Relaxed structures from a DFT study of these cases:
- (cyclopentadienyl)tris(dimethylamido)hafnium adsorbed on hydroxylated hexagonal La2O3(0001), with 10.0 OH per nm²
- the reaction O-H* + HfCp(NMe2)3 → O-Hf(C5H5)(NMe2)2* + HNMe2 (HfCp(NMe2)3 = (cyclopentadienyl)tris(dimethylamido)hafnium) on hydroxylated hexagonal La2O3(0001), with 10.0 OH per nm²
- the reaction O-H* + HfCp(NMe2)3 → O-Hf(NMe2)3* + CpH (HfCp(NMe2)3 = (cyclopentadienyl)tris(dimethylamido)hafnium) on hydroxylated hexagonal La2O3(0001), with 10.0 OH per nm²
- the reaction HfCp(NMe2)3 → Hf(C5H5)(NMe2)2* + NMe2* (HfCp(NMe2)3 = (cyclopentadienyl)tris(dimethylamido)hafnium) on hydroxylated hexagonal La2O3(0001), with 10.0 OH per nm²

They can include metastable forms and reference structures, such as a clean host or a free molecule. Learned potentials proposed many of the starting structures, and made any amorphous part.

A slab (C6H29HfLa36N3O60), relaxed in r2SCAN+rVV10 with the first 45 atoms held:
135
Lattice="11.7859 0 0 -5.893 10.2069 0 0 0 35" pbc="T T F"
O 1.963 1.134 6
O 5.892 1.134 6
O 9.82 1.134 6
O -0.001 4.536 6
O 3.927 4.536 6
O 7.856 4.536 6
O -1.966 7.938 6
O 1.963 7.938 6
O 5.892 7.938 6
La -0.001 2.267 6.603
La 3.928 2.267 6.603
La 7.856 2.267 6.603
La -1.965 5.67 6.603
La 1.963 5.67 6.603
La 5.892 5.67 6.603
La -3.93 9.072 6.603
La -0.001 9.072 6.603
La 3.928 9.072 6.603
O 3.926 0 8.106
O 7.855 0 8.106
O 11.784 0 8.106
O 1.962 3.402 8.106
O 5.891 3.402 8.106
O 9.82 3.402 8.106
O -0.002 6.805 8.106
O 3.926 6.805 8.106
O 7.855 6.805 8.106
La 1.96 1.131 9.585
La 5.888 1.131 9.585
La 9.817 1.131 9.585
La -0.005 4.533 9.585
La 3.924 4.533 9.585
La 7.853 4.533 9.585
La -1.969 7.936 9.585
La 1.96 7.936 9.585
La 5.888 7.936 9.585
O -0.004 2.265 10.241
O 3.924 2.265 10.241
O 7.853 2.265 10.241
O -1.968 5.668 10.241
O 1.96 5.668 10.241
O 5.889 5.668 10.241
O -3.933 9.07 10.241
O -0.004 9.07 10.241
O 3.924 9.07 10.241
O 5.896 1.046 12.008
O 1.895 1.171 12.046
O 9.878 1.169 12.038
O 5.894 7.932 11.957
O 4.001 4.566 12.085
O 7.799 4.571 12.093
O -1.944 7.904 12.135
O 1.906 7.887 12.125
O -0.011 4.565 12.265
La 3.928 2.217 12.679
La 7.863 2.222 12.678
La 2.056 5.634 12.739
La 5.893 5.784 12.736
La -0.009 9.074 12.669
La 3.964 9.086 12.739
La -0.006 2.244 12.787
La -2.061 5.643 12.763
La -3.999 9.101 12.753
O 5.911 2.759 14.217
O 5.776 9.875 14.206
O 2.566 3.248 14.322
O 9.273 3.228 14.32
O 4.041 7.153 14.284
O -4.049 7.26 14.323
O 3.649 0.237 14.423
O 8.135 0.151 14.408
H 5.911 3.63 14.688
O -0.04 8.681 15.022
O 1.67 5.861 15.102
O 5.934 5.182 15.243
O -1.74 5.842 15.162
O 0.058 2.356 15.313
La 9.81 1.325 15.711
La 5.865 7.812 15.747
La 5.893 0.777 15.79
La 2.11 1.418 15.807
La 3.715 4.704 15.801
La 8.1 4.612 15.887
La -2.101 8.02 15.924
La 2.04 8.017 15.887
La -0.001 4.628 16.123
O 7.597 2.314 16.7
O 4.317 2.458 16.715
O -4.244 9.376 16.67
O 4.216 9.403 16.864
O 3.872 6.602 17.272
O 7.929 6.605 17.311
O 0.033 6.902 17.276
O -1.801 3.535 17.383
O 1.885 3.638 17.367
O 1.442 9.79 17.527
H 7.699 1.959 17.59
H -4.093 9.326 17.628
O -1.512 9.853 17.573
H 4.251 2.365 17.679
H 3.698 9.381 17.679
H 0.714 9.41 18.035
H 3.887 6.843 18.201
H 0.052 7.057 18.223
H 9.728 3.399 18.298
H 2.176 3.734 18.277
H 7.822 6.702 18.26
H 0.184 0.422 18.519
H 1.451 1.642 18.748
H 6.075 3.114 19.005
C 0.942 0.795 19.227
H 6.446 1.408 19.309
Hf 3.919 0.028 19.384
H 6.381 8.372 19.515
H -1.648 7.214 19.554
N -4.009 9.965 19.614
C 5.891 2.273 19.694
H 3.818 3.978 19.719
N 4.476 1.966 19.807
H 0.409 1.205 20.099
C -4.688 8.837 20.215
H -0.05 7.053 20.307
H 2.67 2.828 20.445
C 3.73 3.077 20.352
C -1.056 7.487 20.436
H -3.97 8.073 20.525
N -1.011 8.919 20.615
H 6.327 2.537 20.67
H -5.261 9.132 21.108
H -1.506 6.982 21.305
H 4.091 3.362 21.352
H 0.863 8.961 21.602
C -0.178 9.293 21.739
H 5.725 0.171 21.869
H -0.541 8.848 22.678

A slab (C6H29HfLa36N3O60), relaxed in r2SCAN+rVV10 with the first 45 atoms held:
135
Lattice="11.7859 0 0 -5.893 10.2069 0 0 0 35" pbc="T T F"
O 1.963 1.134 6
O 5.892 1.134 6
O 9.82 1.134 6
O -0.001 4.536 6
O 3.927 4.536 6
O 7.856 4.536 6
O -1.966 7.938 6
O 1.963 7.938 6
O 5.892 7.938 6
La -0.001 2.267 6.603
La 3.928 2.267 6.603
La 7.856 2.267 6.603
La -1.965 5.67 6.603
La 1.963 5.67 6.603
La 5.892 5.67 6.603
La -3.93 9.072 6.603
La -0.001 9.072 6.603
La 3.928 9.072 6.603
O 3.926 0 8.106
O 7.855 0 8.106
O 11.784 0 8.106
O 1.962 3.402 8.106
O 5.891 3.402 8.106
O 9.82 3.402 8.106
O -0.002 6.805 8.106
O 3.926 6.805 8.106
O 7.855 6.805 8.106
La 1.96 1.131 9.585
La 5.888 1.131 9.585
La 9.817 1.131 9.585
La -0.005 4.533 9.585
La 3.924 4.533 9.585
La 7.853 4.533 9.585
La -1.969 7.936 9.585
La 1.96 7.936 9.585
La 5.888 7.936 9.585
O -0.004 2.265 10.241
O 3.924 2.265 10.241
O 7.853 2.265 10.241
O -1.968 5.668 10.241
O 1.96 5.668 10.241
O 5.889 5.668 10.241
O -3.933 9.07 10.241
O -0.004 9.07 10.241
O 3.924 9.07 10.241
O 5.897 1.047 12.008
O 1.894 1.171 12.046
O 9.88 1.17 12.038
O 5.893 7.932 11.957
O 4 4.564 12.087
O 7.799 4.571 12.095
O -1.945 7.904 12.135
O 1.907 7.888 12.125
O -0.01 4.563 12.263
La 3.928 2.216 12.681
La 7.864 2.221 12.679
La 2.056 5.635 12.737
La 5.893 5.784 12.736
La -0.009 9.075 12.668
La 3.965 9.086 12.739
La -0.005 2.243 12.792
La -2.059 5.642 12.761
La -4 9.102 12.753
O 5.912 2.758 14.22
O 5.777 9.874 14.204
O 2.568 3.241 14.329
O 9.278 3.226 14.321
O 4.041 7.152 14.282
O -4.052 7.259 14.32
O 3.646 0.235 14.427
O 8.137 0.155 14.408
H 5.91 3.63 14.69
O -0.04 8.684 15.017
O 1.668 5.856 15.096
O 5.932 5.183 15.245
O -1.74 5.842 15.158
O 0.06 2.355 15.326
La 9.809 1.325 15.716
La 5.863 7.811 15.747
La 5.896 0.775 15.794
La 2.114 1.417 15.818
La 3.715 4.701 15.801
La 8.099 4.613 15.885
La -2.103 8.022 15.914
La 2.041 8.014 15.88
La -0.002 4.631 16.126
O 7.602 2.31 16.699
O 4.324 2.458 16.73
O -4.247 9.375 16.671
O 4.221 9.405 16.861
O 3.853 6.611 17.267
O 7.919 6.605 17.306
O 0.038 6.907 17.27
O -1.81 3.558 17.396
O 1.889 3.653 17.373
O 1.442 9.778 17.523
H 7.705 1.982 17.599
H -4.09 9.319 17.628
O -1.516 9.846 17.561
H 4.282 2.355 17.694
H 3.706 9.371 17.676
H 0.716 9.379 18.021
H 3.851 6.816 18.204
H 0.052 7.072 18.216
H 9.737 3.443 18.319
H 2.178 3.759 18.282
H 7.805 6.702 18.255
H 0.236 0.489 18.512
H 1.542 1.664 18.757
H 6.209 2.974 19.068
C 1.001 0.832 19.227
H 6.522 1.258 19.374
Hf -1.949 10.179 19.388
H -1.769 7.141 19.472
H 6.351 8.424 19.521
N -3.989 9.971 19.62
H 3.951 3.903 19.684
C 5.989 2.14 19.754
N 4.563 1.881 19.854
H 0.475 1.258 20.095
C -4.705 8.867 20.222
H -0.21 6.848 20.261
C 3.846 3.03 20.354
C -1.182 7.358 20.372
H 2.78 2.811 20.461
H -4.011 8.082 20.534
N -1.033 8.782 20.568
H 6.422 2.391 20.735
H -5.269 9.182 21.112
H -1.691 6.879 21.224
H 4.219 3.347 21.34
H 0.836 8.683 21.559
C -0.181 9.082 21.699
H -0.099 10.162 21.843
H -0.577 8.652 22.631

A slab (C9H28HfLa36N2O60), relaxed in r2SCAN+rVV10 with the first 45 atoms held:
136
Lattice="11.7859 0 0 -5.893 10.2069 0 0 0 35" pbc="T T F"
O 1.963 1.134 6
O 5.892 1.134 6
O 9.82 1.134 6
O -0.001 4.536 6
O 3.927 4.536 6
O 7.856 4.536 6
O -1.966 7.938 6
O 1.963 7.938 6
O 5.892 7.938 6
La -0.001 2.267 6.603
La 3.928 2.267 6.603
La 7.856 2.267 6.603
La -1.965 5.67 6.603
La 1.963 5.67 6.603
La 5.892 5.67 6.603
La -3.93 9.072 6.603
La -0.001 9.072 6.603
La 3.928 9.072 6.603
O 3.926 0 8.106
O 7.855 0 8.106
O 11.784 0 8.106
O 1.962 3.402 8.106
O 5.891 3.402 8.106
O 9.82 3.402 8.106
O -0.002 6.805 8.106
O 3.926 6.805 8.106
O 7.855 6.805 8.106
La 1.96 1.131 9.585
La 5.888 1.131 9.585
La 9.817 1.131 9.585
La -0.005 4.533 9.585
La 3.924 4.533 9.585
La 7.853 4.533 9.585
La -1.969 7.936 9.585
La 1.96 7.936 9.585
La 5.888 7.936 9.585
O -0.004 2.265 10.241
O 3.924 2.265 10.241
O 7.853 2.265 10.241
O -1.968 5.668 10.241
O 1.96 5.668 10.241
O 5.889 5.668 10.241
O -3.933 9.07 10.241
O -0.004 9.07 10.241
O 3.924 9.07 10.241
O 5.878 1.059 12.01
O 1.886 1.155 12.031
O 9.894 1.194 12.04
O 5.887 7.936 11.963
O 3.966 4.571 12.117
O 7.781 4.566 12.09
O -1.9 7.865 12.118
O 1.943 7.915 12.134
O -0.006 4.547 12.23
La 3.895 2.214 12.673
La 7.851 2.213 12.698
La 2.027 5.646 12.748
La 5.885 5.78 12.73
La -3.947 9.057 12.718
La -0.002 9.086 12.664
La 3.989 9.128 12.742
La 0.001 2.25 12.806
La -2.057 5.621 12.753
O 5.806 2.781 14.238
O -5.69 9.931 14.205
O 2.416 3.155 14.299
O -4.016 7.095 14.293
O 4.057 7.307 14.292
O 3.643 0.099 14.355
O 8.168 0.26 14.398
O 9.174 3.243 14.362
H 5.875 3.663 14.69
O 0.058 8.718 14.998
O -1.609 5.83 15.131
O 1.729 5.813 15.125
O 5.841 5.195 15.241
O -0.108 2.378 15.515
La 1.854 1.156 15.599
La 5.894 7.77 15.738
La 5.843 0.8 15.801
La 3.661 4.536 15.828
La 8.076 4.749 15.802
La 9.572 1.449 15.932
La -1.971 7.997 15.89
La 2.127 8.017 15.872
La 0.04 4.655 16.264
O 3.943 2.16 16.726
O 4.429 9.48 16.739
O 7.319 2.572 16.757
O -4.068 9.297 16.809
O 3.914 6.677 17.136
O 0.06 6.962 17.286
O 1.732 9.988 17.349
O -1.945 3.685 17.447
O -3.834 6.652 17.351
H -4.045 8.761 17.609
H 4.014 9.302 17.591
O -1.099 9.627 17.574
H 3.757 2.123 17.683
H 7.439 2.336 17.683
O 2.02 4.081 17.661
H -0.076 7.613 17.985
H 1.065 9.853 18.035
H -1.807 10.097 18.023
H 3.869 6.429 18.07
H 5.827 5.2 18.266
H 8.02 6.495 18.297
H 5.063 3.6 18.373
H 9.531 3.746 18.355
H 1.281 1.397 18.768
C 5.38 4.469 18.96
H 2.441 0.126 19.177
H -0.275 5.617 19.242
C 2.012 1.078 19.521
Hf 2.463 4.078 19.516
H 6.186 4.116 19.626
N 3.03 2.09 19.721
N 4.281 5.046 19.722
H 5.254 6.914 19.902
C 0.283 5.208 20.073
H -0.433 3.104 20.221
H 4.54 0.735 20.318
H 1.452 0.857 20.446
C 4.772 6.144 20.527
C 0.207 3.894 20.591
H 1.568 6.93 20.642
C 4.021 1.636 20.679
H 4.77 2.411 20.85
C 1.271 5.904 20.808
H 3.964 6.622 21.079
H 5.529 5.807 21.252
H 3.571 1.381 21.653
C 1.13 3.785 21.662
C 1.785 5.026 21.796
H 1.317 2.9 22.252
H 2.56 5.256 22.512

A slab (H12La36O60), relaxed in r2SCAN+rVV10 with the first 45 atoms held:
108
Lattice="11.7859 0 0 -5.893 10.2069 0 0 0 35" pbc="T T F"
O 1.963 1.134 6
O 5.892 1.134 6
O 9.82 1.134 6
O -0.001 4.536 6
O 3.927 4.536 6
O 7.856 4.536 6
O -1.966 7.938 6
O 1.963 7.938 6
O 5.892 7.938 6
La -0.001 2.267 6.603
La 3.928 2.267 6.603
La 7.856 2.267 6.603
La -1.965 5.67 6.603
La 1.963 5.67 6.603
La 5.892 5.67 6.603
La -3.93 9.072 6.603
La -0.001 9.072 6.603
La 3.928 9.072 6.603
O 3.926 0 8.106
O 7.855 0 8.106
O 11.784 0 8.106
O 1.962 3.402 8.106
O 5.891 3.402 8.106
O 9.82 3.402 8.106
O -0.002 6.805 8.106
O 3.926 6.805 8.106
O 7.855 6.805 8.106
La 1.96 1.131 9.585
La 5.888 1.131 9.585
La 9.817 1.131 9.585
La -0.005 4.533 9.585
La 3.924 4.533 9.585
La 7.853 4.533 9.585
La -1.969 7.936 9.585
La 1.96 7.936 9.585
La 5.888 7.936 9.585
O -0.004 2.265 10.241
O 3.924 2.265 10.241
O 7.853 2.265 10.241
O -1.968 5.668 10.241
O 1.96 5.668 10.241
O 5.889 5.668 10.241
O -3.933 9.07 10.241
O -0.004 9.07 10.241
O 3.924 9.07 10.241
O 5.898 1.046 12.012
O 1.891 1.179 12.045
O 9.883 1.162 12.04
O 5.898 7.936 11.963
O 4.003 4.572 12.077
O 7.806 4.573 12.099
O -1.955 7.905 12.132
O 1.899 7.877 12.115
O -0.013 4.565 12.268
La 3.93 2.223 12.685
La 7.869 2.219 12.672
La 2.06 5.632 12.747
La 5.89 5.784 12.739
La -3.997 9.113 12.749
La -0.011 9.069 12.665
La 3.948 9.071 12.736
La -0.004 2.25 12.789
La -2.058 5.643 12.769
O 5.94 2.779 14.208
O 9.285 3.191 14.325
O 2.607 3.269 14.339
O 4.028 7.115 14.276
O -4.039 7.336 14.342
O 5.69 9.865 14.252
O 8.12 0.103 14.394
O 3.65 0.262 14.407
H 5.912 3.655 14.672
O -0.076 8.639 15.007
O 1.639 5.868 15.113
O 5.96 5.193 15.23
O -1.776 5.796 15.173
O 0.114 2.354 15.31
La 5.898 0.773 15.744
La 9.878 1.272 15.667
La 3.724 4.746 15.798
La 5.859 7.821 15.764
La 2.184 1.435 15.874
La 8.093 4.525 15.918
La -2.136 7.988 15.907
La 2.016 8.025 15.886
La -0.006 4.61 16.133
O 7.661 2.208 16.739
O 4.428 2.546 16.705
O -4.38 9.453 16.761
O 4.123 9.375 16.852
O 3.849 6.614 17.288
O 7.878 6.602 17.256
O -0.045 6.92 17.319
O -1.782 3.54 17.396
O 1.915 3.618 17.37
O -1.737 9.994 17.385
O 1.283 9.755 17.531
H 7.686 1.752 17.591
H 4.308 2.363 17.642
H -3.924 9.381 17.606
H 3.721 9.333 17.727
H 0.604 9.224 17.965
H 7.84 6.676 18.213
H 3.865 6.857 18.216
H 9.686 3.29 18.266
H 2.137 3.684 18.301
H -0.057 6.926 18.28
H -1.372 10.055 18.271

A slab (C11H35HfLa36N3O60), relaxed in r2SCAN+rVV10 with the first 45 atoms held:
146
Lattice="11.7859 0 0 -5.893 10.2069 0 0 0 35" pbc="T T F"
O 1.963 1.134 6
O 5.891 1.134 6
O 9.82 1.134 6
O -0.001 4.536 6
O 3.927 4.536 6
O 7.856 4.536 6
O -1.966 7.938 6
O 1.963 7.938 6
O 5.891 7.938 6
La -0.001 2.267 6.603
La 3.928 2.267 6.603
La 7.856 2.267 6.603
La -1.965 5.67 6.603
La 1.963 5.67 6.603
La 5.892 5.67 6.603
La -3.93 9.072 6.603
La -0.001 9.072 6.603
La 3.928 9.072 6.603
O 3.926 0 8.106
O 7.855 0 8.106
O 11.784 0 8.106
O 1.962 3.402 8.106
O 5.891 3.402 8.106
O 9.82 3.402 8.106
O -0.002 6.805 8.106
O 3.926 6.805 8.106
O 7.855 6.805 8.106
La 1.96 1.131 9.585
La 5.888 1.131 9.585
La 9.817 1.131 9.585
La -0.005 4.533 9.585
La 3.924 4.533 9.585
La 7.853 4.533 9.585
La -1.969 7.936 9.585
La 1.96 7.936 9.585
La 5.888 7.936 9.585
O -0.004 2.265 10.241
O 3.924 2.265 10.241
O 7.853 2.265 10.241
O -1.968 5.668 10.241
O 1.96 5.668 10.241
O 5.889 5.668 10.241
O -3.933 9.07 10.241
O -0.004 9.07 10.241
O 3.924 9.07 10.241
O 5.891 7.951 11.947
O 5.892 1.029 12.014
O 1.91 1.176 12.034
O 9.864 1.186 12.028
O 4.009 4.556 12.076
O 7.787 4.57 12.093
O 1.91 7.883 12.143
O -1.944 7.896 12.163
O -0.008 4.569 12.275
La 3.927 2.218 12.694
La 7.849 2.223 12.673
La 2.071 5.613 12.75
La 5.884 5.801 12.742
La -4.013 9.12 12.731
La -0.004 9.059 12.683
La 3.973 9.107 12.724
La 0.001 2.23 12.79
La -2.063 5.621 12.76
O 5.79 10.001 14.156
O 5.901 2.702 14.258
O 2.586 3.244 14.321
O 9.269 3.244 14.297
O 4.076 7.211 14.265
O -4.091 7.261 14.284
O 8.14 0.15 14.419
O 3.645 0.152 14.476
H 5.891 3.602 14.679
O 1.715 5.844 15.105
O -0.021 8.639 15.07
O 5.906 5.144 15.207
O -1.748 5.868 15.187
O 0.034 2.443 15.312
La 9.822 1.354 15.684
La 5.885 0.734 15.803
La 5.873 7.78 15.782
La 2.138 8.014 15.819
La -2.21 8.052 15.787
La 2.031 1.395 15.856
La 3.708 4.629 15.888
La 8.075 4.595 15.879
La 0.009 4.645 16.107
O 7.626 2.249 16.676
O -4.199 9.298 16.692
O 4.252 2.321 16.773
O 4.153 9.449 16.859
O 7.774 6.561 17.203
O 3.946 6.67 17.187
O -1.855 3.625 17.371
O 1.897 3.875 17.411
O 0.458 6.988 17.518
H 7.709 2.231 17.636
O 1.291 9.654 17.591
H -4.072 9.751 17.572
H 4.008 2.224 17.702
O -1.252 9.508 17.661
H 4.191 9.158 17.777
H -0.053 0.984 17.9
H 2.126 9.977 17.942
H 1.966 3.115 18.02
H 1.023 6.405 18.046
H 3.676 6.839 18.098
H 7.751 6.845 18.12
H -2.033 9.884 18.095
H -1.916 3.478 18.319
N 1.97 1.127 18.473
H 5.998 1.53 18.59
H -2.036 6.214 18.607
C 0.56 1.173 18.794
Hf 0.167 8.568 19.126
H 0.232 2.149 19.208
H 0.252 0.407 19.532
H 3.799 1.243 19.534
H 7.473 1.85 19.544
C -1.703 6.757 19.48
C 6.416 1.493 19.596
H -3.06 8.531 19.552
C 2.722 1.364 19.69
H 2.037 5.805 19.707
N 2.16 7.927 19.702
H 4.167 8.637 19.741
H 2.908 9.903 19.784
C -2.234 7.97 19.971
H 2.563 2.376 20.114
H 3.632 6.445 20.072
C 3.154 8.89 20.117
N 6.3 0.187 20.173
H 5.886 2.254 20.192
H -0.026 5.496 20.201
C 2.552 6.627 20.212
C -0.627 6.386 20.308
H 2.452 0.66 20.499
C -1.49 8.341 21.112
H 3.265 8.95 21.214
H 2.373 6.509 21.296
C -0.493 7.366 21.319
C 6.589 0.297 21.589
H -1.648 9.228 21.703
H 7.556 0.797 21.761
H 5.83 0.896 22.12
H 0.237 7.354 22.114
H 0.756 9.528 22.067

A slab (C11H35HfLa36N3O60), relaxed in r2SCAN+rVV10 with the first 45 atoms held:
146
Lattice="11.7859 0 0 -5.893 10.2069 0 0 0 35" pbc="T T F"
O 1.963 1.134 6
O 5.892 1.134 6
O 9.82 1.134 6
O -0.001 4.536 6
O 3.927 4.536 6
O 7.856 4.536 6
O -1.966 7.938 6
O 1.963 7.938 6
O 5.892 7.938 6
La -0.001 2.267 6.603
La 3.928 2.267 6.603
La 7.856 2.267 6.603
La -1.965 5.67 6.603
La 1.963 5.67 6.603
La 5.892 5.67 6.603
La -3.93 9.072 6.603
La -0.001 9.072 6.603
La 3.928 9.072 6.603
O 3.926 0 8.106
O 7.855 0 8.106
O 11.784 0 8.106
O 1.962 3.402 8.106
O 5.891 3.402 8.106
O 9.82 3.402 8.106
O -0.002 6.805 8.106
O 3.926 6.805 8.106
O 7.855 6.805 8.106
La 1.96 1.131 9.585
La 5.888 1.131 9.585
La 9.817 1.131 9.585
La -0.005 4.533 9.585
La 3.924 4.533 9.585
La 7.853 4.533 9.585
La -1.969 7.936 9.585
La 1.96 7.936 9.585
La 5.888 7.936 9.585
O -0.004 2.265 10.241
O 3.924 2.265 10.241
O 7.853 2.265 10.241
O -1.968 5.668 10.241
O 1.96 5.668 10.241
O 5.889 5.668 10.241
O -3.933 9.07 10.241
O -0.004 9.07 10.241
O 3.924 9.07 10.241
O 5.892 7.95 11.946
O 5.893 1.031 12.014
O 1.908 1.176 12.039
O 9.866 1.184 12.028
O 4.011 4.554 12.072
O 7.789 4.569 12.094
O 1.908 7.882 12.142
O -1.946 7.898 12.162
O -0.007 4.568 12.28
La 3.928 2.218 12.697
La 7.851 2.223 12.673
La 5.884 5.8 12.742
La -4.013 9.118 12.732
La -0.005 9.06 12.682
La 3.97 9.102 12.723
La -0.001 2.233 12.787
La -2.063 5.623 12.758
La 2.076 5.614 12.75
O 5.772 9.975 14.173
O 5.908 2.703 14.257
O 9.279 3.242 14.295
O 2.596 3.252 14.327
O 4.074 7.198 14.256
O -4.09 7.263 14.284
O 8.14 0.144 14.417
O 3.651 0.161 14.481
H 5.892 3.603 14.679
O 1.712 5.846 15.105
O -0.023 8.639 15.066
O 5.909 5.144 15.208
O -1.751 5.865 15.183
O 0.044 2.428 15.303
La 9.831 1.342 15.677
La 5.887 0.736 15.801
La 5.871 7.789 15.776
La -2.207 8.048 15.791
La 2.132 8.012 15.817
La 2.046 1.402 15.87
La 3.712 4.639 15.893
La 8.077 4.589 15.88
La 0.007 4.634 16.086
O 7.636 2.244 16.672
O -4.197 9.299 16.687
O 4.268 2.332 16.78
O 4.147 9.451 16.874
O 7.784 6.562 17.2
O 3.942 6.676 17.188
O -1.846 3.621 17.368
O 1.889 3.865 17.402
O 0.433 6.99 17.505
H 7.726 2.222 17.631
H -4.058 9.736 17.573
O 1.289 9.653 17.588
H 4.03 2.23 17.71
O -1.251 9.508 17.666
H 4.191 9.151 17.789
H -0.023 0.954 17.913
H 2.135 9.962 17.926
H 1.971 3.128 18.034
H 0.988 6.398 18.033
H 7.748 6.837 18.119
H 3.627 6.896 18.075
H -2.033 9.885 18.098
H -1.899 3.471 18.316
N 2.001 1.108 18.484
H 6.031 1.518 18.595
H -2.032 6.216 18.62
C 0.591 1.156 18.805
Hf 0.171 8.565 19.119
H 0.261 2.136 19.206
H 3.831 1.25 19.54
H 7.516 1.82 19.54
C -1.695 6.758 19.492
H 0.284 0.398 19.552
C 6.455 1.477 19.598
H 2.049 5.771 19.643
N 2.182 7.892 19.645
H -3.047 8.536 19.567
C 2.753 1.37 19.696
H 4.188 8.592 19.779
H 2.938 9.866 19.764
C -2.221 7.973 19.983
H 2.59 2.389 20.102
H 3.633 6.402 20.062
C 3.162 8.852 20.11
N 6.325 0.172 20.179
H 5.938 2.245 20.198
H -0.011 5.5 20.2
C 2.55 6.589 20.169
C -0.613 6.389 20.312
H 2.486 0.68 20.518
C -1.467 8.347 21.118
H 2.334 6.469 21.246
H 3.221 8.912 21.211
C -0.469 7.372 21.319
C 6.613 0.287 21.595
H -1.619 9.238 21.704
H 7.586 0.775 21.766
H 5.86 0.898 22.121
H 0.27 7.363 22.105
H 0.766 9.521 22.08

A slab (C11H35HfLa36N3O60), relaxed in r2SCAN+rVV10 with the first 45 atoms held:
146
Lattice="11.7859 0 0 -5.893 10.2069 0 0 0 35" pbc="T T F"
O 1.963 1.134 6
O 5.892 1.134 6
O 9.82 1.134 6
O -0.001 4.536 6
O 3.927 4.536 6
O 7.856 4.536 6
O -1.966 7.938 6
O 1.963 7.938 6
O 5.892 7.938 6
La -0.001 2.267 6.603
La 3.928 2.267 6.603
La 7.856 2.267 6.603
La -1.965 5.67 6.603
La 1.963 5.67 6.603
La 5.892 5.67 6.603
La -3.93 9.072 6.603
La -0.001 9.072 6.603
La 3.928 9.072 6.603
O 3.926 0 8.106
O 7.855 0 8.106
O 11.784 0 8.106
O 1.962 3.402 8.106
O 5.891 3.402 8.106
O 9.82 3.402 8.106
O -0.002 6.805 8.106
O 3.926 6.805 8.106
O 7.855 6.805 8.106
La 1.96 1.131 9.585
La 5.888 1.131 9.585
La 9.817 1.131 9.585
La -0.005 4.533 9.585
La 3.924 4.533 9.585
La 7.853 4.533 9.585
La -1.969 7.936 9.585
La 1.96 7.936 9.585
La 5.888 7.936 9.585
O -0.004 2.265 10.241
O 3.924 2.265 10.241
O 7.853 2.265 10.241
O -1.968 5.668 10.241
O 1.96 5.668 10.241
O 5.889 5.668 10.241
O -3.933 9.07 10.241
O -0.004 9.07 10.241
O 3.924 9.07 10.241
O 5.896 7.933 11.95
O 1.884 1.148 12.04
O 5.867 1.059 12.008
O 9.883 1.202 12.041
O 3.971 4.559 12.116
O 7.779 4.561 12.074
O -1.884 7.863 12.128
O 1.94 7.924 12.132
O -0.002 4.557 12.251
La 3.888 2.212 12.68
La 7.837 2.21 12.71
La 5.883 5.779 12.721
La -3.941 9.045 12.696
La 0.008 9.095 12.689
La 3.991 9.126 12.736
La -0.005 2.259 12.791
La -2.068 5.617 12.754
La 2.047 5.66 12.753
O 4.078 7.273 14.223
O -5.68 9.863 14.206
O 5.761 2.735 14.282
O 2.415 3.151 14.328
O -3.962 7.085 14.291
O 3.635 0.063 14.36
O 8.17 0.266 14.392
O 9.126 3.277 14.376
H 5.905 3.624 14.693
O 0.059 8.713 15.049
O -1.541 5.824 15.142
O 1.779 5.792 15.125
O 5.878 5.183 15.212
O -0.142 2.36 15.392
La 1.819 1.111 15.562
La 5.883 7.768 15.709
La 3.729 4.524 15.835
La -2.022 8.012 15.826
La 5.787 0.795 15.895
La 9.532 1.445 15.94
La 8.097 4.761 15.851
La 2.152 8.009 15.903
La 0.067 4.615 16.157
O 4.448 9.491 16.713
O 3.823 2.198 16.789
O 7.292 2.593 16.766
O -4.108 9.263 16.783
O 3.949 6.695 17.055
O 1.737 10.035 17.331
O -1.897 3.664 17.4
O -3.628 6.667 17.366
O 0.486 6.778 17.416
O -1.194 9.559 17.546
H -4.028 8.789 17.617
H 4.119 9.283 17.595
H 3.49 2.069 17.707
H 7.382 2.415 17.71
H 0.949 2.589 17.767
O 2.219 4.453 17.965
H 1.971 5.398 18.019
H 6.051 5.463 18.033
H 4.004 6.35 17.987
H 0.11 7.333 18.108
H -1.879 9.945 18.102
H 1.221 9.883 18.131
H 0.862 0.851 18.173
H -2.105 3.68 18.338
H 5.275 3.888 18.289
H -3.597 6.538 18.318
C 1.003 1.868 18.581
C 5.587 4.813 18.796
H 0.107 2.052 19.207
H 4.779 1.378 19.291
N 2.245 1.997 19.307
H 5.474 7.337 19.423
H 6.384 4.514 19.499
N 4.478 5.472 19.453
H -3.529 10.117 19.724
H -0.052 5.019 19.753
H 6.303 2.07 19.873
Hf 2.966 3.975 19.932
C 4.954 6.658 20.126
C 2.283 0.881 20.244
C 5.281 1.769 20.176
H 1.741 6.902 20.351
C 0.685 4.956 20.54
H 4.129 7.223 20.561
H 1.355 0.823 20.84
N 4.555 2.871 20.754
C 1.641 5.947 20.847
H 5.412 0.93 20.882
H 3.113 0.972 20.939
H 5.675 6.436 20.932
H 0.371 2.914 21.375
C 0.921 3.844 21.378
H 6.321 3.653 21.638
C 5.287 3.368 21.899
C 2.457 5.457 21.896
C 2.014 4.156 22.225
H 4.813 4.25 22.331
H 3.276 5.985 22.359
H 5.366 2.608 22.695
H 2.441 3.506 22.973
